Simulation summary

LiMg2Ga3 (P-3m1) was studied in DFT-r2SCAN, where its width of the spectral range with hyperbolic behavior equals 0.18 eV, its CIELAB chroma C*ab equals 5, its CIELAB L* equals 92, its a* equals -3, its colour coordinate b* equals 4 and its minimum plasma energy over polarizations equals 5.63 eV.

YSiCl (P-3m1) was studied in r2SCAN+rVV10, where its width of the spectral range with hyperbolic behavior equals 0.70 eV, its CIELAB chroma C*ab equals 11, its CIELAB L* equals 71, its a* equals 8, its colour coordinate b* equals 7 and its minimum plasma energy over polarizations equals 0.12 eV.

Within DFT-r2SCAN, orthorhombic NbOsB3 (Cmcm) is found to have a width of the spectral range with hyperbolic behavior of 0.00 eV, a CIELAB chroma C*ab of 3, a CIELAB L* of 80, an a* of -1, a colour coordinate b* of 3 and a minimum plasma energy over polarizations of 3.50 eV.

Within DFT-r2SCAN, hexagonal Zr3Cu4Si2 (P-62m) is found to have a width of the spectral range with hyperbolic behavior of 0.00 eV, a CIELAB chroma C*ab of 1, a CIELAB L* of 78, an a* of -1, a colour coordinate b* of 0.00 and a minimum plasma energy over polarizations of 2.01 eV.

cubic MgZrOs2 (Fm-3m) was studied in r2SCAN+rVV10, where its width of the spectral range with hyperbolic behavior equals 0.00 eV, its CIELAB chroma C*ab equals 2, its CIELAB L* equals 69, its a* equals -2, its colour coordinate b* equals -1 and its minimum plasma energy over polarizations equals 5.84 eV.

ScNiSi3 (Cmmm) was studied in DFT-r2SCAN, where its width of the spectral range with hyperbolic behavior equals 0.00 eV, its CIELAB chroma C*ab equals 0.00, its CIELAB L* equals 77, its a* equals 0.00, its colour coordinate b* equals 0.00 and its minimum plasma energy over polarizations equals 2.58 eV.

Within DFT-r2SCAN, orthorhombic MgNiAs (Pnma) is found to have a width of the spectral range with hyperbolic behavior of 0.00 eV, a CIELAB chroma C*ab of 6, a CIELAB L* of 69, an a* of -3, a colour coordinate b* of -5 and a minimum plasma energy over polarizations of 2.39 eV.

MgPd2Al (Fm-3m) was studied in DFT-r2SCAN, where its width of the spectral range with hyperbolic behavior equals 0.00 eV, its CIELAB chroma C*ab equals 31, its CIELAB L* equals 83, its a* equals 4, its colour coordinate b* equals 30 and its minimum plasma energy over polarizations equals 8.26 eV.

tetragonal SrPt2Sb2 (P4/nmm) was studied in DFT-r2SCAN, where its width of the spectral range with hyperbolic behavior equals 0.00 eV, its CIELAB chroma C*ab equals 14, its CIELAB L* equals 76, its a* equals -3, its colour coordinate b* equals 13 and its minimum plasma energy over polarizations equals 2.82 eV.

orthorhombic RbKAu4 (Cmcm) was studied in r2SCAN+rVV10, where its width of the spectral range with hyperbolic behavior equals 1.18 eV, its CIELAB chroma C*ab equals 12, its CIELAB L* equals 73, its a* equals -3, its colour coordinate b* equals 11 and its minimum plasma energy over polarizations equals 2.29 eV.

Nb3CP (Cmcm) was studied in DFT-r2SCAN, where its width of the spectral range with hyperbolic behavior equals 0.00 eV, its CIELAB chroma C*ab equals 1, its CIELAB L* equals 78, its a* equals 0.00, its colour coordinate b* equals 1 and its minimum plasma energy over polarizations equals 3.49 eV.

Within DFT-r2SCAN, tetragonal ScNi2Si3 (I4/mmm) is found to have a width of the spectral range with hyperbolic behavior of 0.00 eV, a CIELAB chroma C*ab of 3, a CIELAB L* of 74, an a* of 3, a colour coordinate b* of 2 and a minimum plasma energy over polarizations of 2.43 eV.

Within DFT-r2SCAN, K2MgPd2 (P4/nmm) is found to have a width of the spectral range with hyperbolic behavior of 0.00 eV, a CIELAB chroma C*ab of 8, a CIELAB L* of 78, an a* of 0.00, a colour coordinate b* of 8 and a minimum plasma energy over polarizations of 1.90 eV.

Within DFT-r2SCAN, rhombohedral Mg3Ag12Cd3Al2 (R-3m) is found to have a width of the spectral range with hyperbolic behavior of 0.00 eV, a CIELAB chroma C*ab of 10, a CIELAB L* of 79, an a* of 9, a colour coordinate b* of -5 and a minimum plasma energy over polarizations of 6.51 eV.

Within DFT-r2SCAN, tetragonal Pd6As (P4/mmm) is found to have a width of the spectral range with hyperbolic behavior of 0.00 eV, a CIELAB chroma C*ab of 3, a CIELAB L* of 80, an a* of 2, a colour coordinate b* of 2 and a minimum plasma energy over polarizations of 4.32 eV.

Within DFT-r2SCAN, orthorhombic LuMg2Ni (Cmcm) is found to have a width of the spectral range with hyperbolic behavior of 0.00 eV, a CIELAB chroma C*ab of 3, a CIELAB L* of 87, an a* of 0.00, a colour coordinate b* of 3 and a minimum plasma energy over polarizations of 3.16 eV.

cubic CaMgTl2 (Fm-3m) was studied in DFT-r2SCAN, where its width of the spectral range with hyperbolic behavior equals 0.00 eV, its CIELAB chroma C*ab equals 29, its CIELAB L* equals 93, its a* equals -6, its colour coordinate b* equals 29 and its minimum plasma energy over polarizations equals 5.40 eV.

Within DFT-r2SCAN, NbRuB3 (Cmcm) is found to have a width of the spectral range with hyperbolic behavior of 0.00 eV, a CIELAB chroma C*ab of 2, a CIELAB L* of 79, an a* of 0.00, a colour coordinate b* of 2 and a minimum plasma energy over polarizations of 3.45 eV.

Within r2SCAN+rVV10, tetragonal In2Te (I4/mmm) is found to have a width of the spectral range with hyperbolic behavior of 0.00 eV, a CIELAB chroma C*ab of 4, a CIELAB L* of 85, an a* of -3, a colour coordinate b* of 2 and a minimum plasma energy over polarizations of 4.99 eV.

Chevrel-phase HgMo6S8 was studied in DFT-r2SCAN, where its width of the spectral range with hyperbolic behavior equals 0.00 eV, its CIELAB chroma C*ab equals 3, its CIELAB L* equals 72, its a* equals 2, its colour coordinate b* equals -1 and its minimum plasma energy over polarizations equals 1.70 eV.

cubic Ti6Cu8Be15 (Fm-3m) was studied in DFT-r2SCAN, where its width of the spectral range with hyperbolic behavior equals 0.00 eV, its CIELAB chroma C*ab equals 3, its CIELAB L* equals 80, its a* equals 2, its colour coordinate b* equals 2 and its minimum plasma energy over polarizations equals 3.09 eV.

Within DFT-r2SCAN, cubic YSn3 is found to have a width of the spectral range with hyperbolic behavior of 0.00 eV, a CIELAB L* of 88 and a minimum plasma energy over polarizations of 7.66 eV.

Within DFT-r2SCAN, tetragonal SrRu2Sb2 (I4/mmm) is found to have a width of the spectral range with hyperbolic behavior of 0.00 eV, a CIELAB chroma C*ab of 13, a CIELAB L* of 74, an a* of -4, a colour coordinate b* of 12 and a minimum plasma energy over polarizations of 2.99 eV.

rhombohedral Li6Pt7Al16 (R-3m) was studied in DFT-r2SCAN, where its width of the spectral range with hyperbolic behavior equals 0.00 eV, its CIELAB chroma C*ab equals 11, its CIELAB L* equals 73, its a* equals 7, its colour coordinate b* equals 8 and its minimum plasma energy over polarizations equals 3.49 eV.

Within DFT-r2SCAN, hexagonal Zr6NiTe2 (P-62m) is found to have a width of the spectral range with hyperbolic behavior of 0.00 eV, a CIELAB chroma C*ab of 6, a CIELAB L* of 78, an a* of -1, a colour coordinate b* of 6 and a minimum plasma energy over polarizations of 1.04 eV.

hexagonal Mo5Si3 was studied in DFT-r2SCAN, where its width of the spectral range with hyperbolic behavior equals 0.00 eV, its CIELAB chroma C*ab equals 1, its CIELAB L* equals 77, its a* equals 1, its colour coordinate b* equals 1 and its minimum plasma energy over polarizations equals 2.85 eV.

Within DFT-r2SCAN, cubic CaIn (Pm-3m) is found to have a width of the spectral range with hyperbolic behavior of 0.00 eV and a minimum plasma energy over polarizations of 6.38 eV.

Within r2SCAN+rVV10, hexagonal CsScCl3 (P63/mmc) is found to have a width of the spectral range with hyperbolic behavior of 1.40 eV.

orthorhombic Nb2VSiC (Cmcm) was studied in DFT-r2SCAN, where its width of the spectral range with hyperbolic behavior equals 0.00 eV, its CIELAB chroma C*ab equals 8, its CIELAB L* equals 78, its a* equals -1, its colour coordinate b* equals 8 and its minimum plasma energy over polarizations equals 2.86 eV.

Within r2SCAN+rVV10, tetragonal YBi2Te (P4/nmm) is found to have a width of the spectral range with hyperbolic behavior of 0.00 eV, a CIELAB chroma C*ab of 11, a CIELAB L* of 81, an a* of 0.00, a colour coordinate b* of 11 and a minimum plasma energy over polarizations of 2.71 eV.

Within DFT-r2SCAN, MAX-phase Nb2GaC is found to have a width of the spectral range with hyperbolic behavior of 0.00 eV, a CIELAB chroma C*ab of 1, a CIELAB L* of 75, an a* of -1, a colour coordinate b* of -1 and a minimum plasma energy over polarizations of 2.99 eV.

Within DFT-r2SCAN, hexagonal Mg2CuAl3 (P63/mmc) is found to have a width of the spectral range with hyperbolic behavior of 0.00 eV, a CIELAB chroma C*ab of 1, a CIELAB L* of 90, an a* of 0.00, a colour coordinate b* of -1 and a minimum plasma energy over polarizations of 4.26 eV.